Calculated properties

HSE06 run on PbTaNO2 (#99), lattice fixed to that of CaTaNO2 finished: calculated bandgap = 1.9 eV
HISS run on TiTa5Ge3 (R3), -0.8% biaxial strain in the (0001) plane finished: calculated bandgap = 0.0 eV
HSE06 run on CaO, uniaxial [110] strain of +1.2% finished: calculated bandgap = 5.3 eV [measured: unstrained CaO (Fm-3m): band gap 6.9 eV (direct, optical)]
HSE06 run on ScB3N4 (Cm) finished: calculated bandgap = 1.4 eV
LDA run on NbV2As (#63), lattice fixed to that of NbV2P finished: calculated bandgap = 0.0 eV
HSE06 run on stannite-type Cu2ZnGeS4 finished: calculated bandgap = 1.7 eV [measured: band gap 2.25 eV (stannite, 300 K, direct)]
PBEsol+D3 run on BaF2 (#129), uniaxial [110] strain of -0.5% (remark: doubtful: the pseudopotential, basis or grid may have caused an error) finished: calculated bandgap = 6.5 eV [measured: unstrained BaF2 (Fm-3m): band gap 10.6 eV]
HSE06 run on ZrNi4Sb (#216), -1.2% (001) biaxial strain finished: calculated bandgap = 0.0 eV